Calculated properties

According to HSE06 on r2SCAN geometries, an O atom (bonded to 4 Zn; 3.16 Å from the defect) at interstitial H (charge -1; as H on metal; nearest metals In at 1.8 Å, Zn at 2.3 Å, Zn at 2.7 Å, Zn at 2.9 Å and Zn at 3.0 Å) in a-In-Zn-O (cation ratio In:Zn = 1:1) (remark: such values missed their lab check; a learned potential made the glass; usually not the lowest form at this charge; includes a lasting rearrangement of the glass) has a NQCC C_Q for ¹⁷O of -1.89 MHz.

At the HSE06 on r2SCAN geometries level, an O atom (bonded to 1 In and 3 Zn; 3.44 Å from the defect) at interstitial H (charge +1; as a hydroxyl; nearest metals Zn at 2.5 Å, Zn at 2.5 Å, Zn at 2.6 Å, Zn at 2.7 Å and Ga at 3.2 Å) in amorphous In-Ga-Zn-O (In:Ga:Zn = 1:1:4) (remark: such values missed their lab check; a learned potential made the glass; the sign means little, as η is near 1) shows a NQCC C_Q for ¹⁷O of 2.78 MHz.

At the HSE06 on r2SCAN geometries level, an O atom (bonded to 3 In; to 4 In without the defect; 2.19 Å from the defect) at an O vacancy (charge 0; the missing O was bonded to 3 In; nearest metals In at 1.3 Å, In at 1.9 Å, In at 2.5 Å, In at 3.6 Å and In at 3.6 Å) in amorphous In-Ga-Zn-O (In:Ga:Zn = 10:1:1) (remark: such values missed their lab check; a learned potential made the glass; includes a lasting rearrangement of the glass) shows a NQCC C_Q for ¹⁷O of 5.80 MHz.

At the r2SCAN with semicore states level, an O atom (bonded to 4 In at 2.07 to 2.42 Å) in amorphous In-Ga-Zn-O (In:Ga:Zn = 5:1:6) (quenched sample no. 3, free of defects) (remark: such values missed their lab check; a learned potential made the glass) shows a NQCC C_Q for ¹⁷O of 2.23 MHz.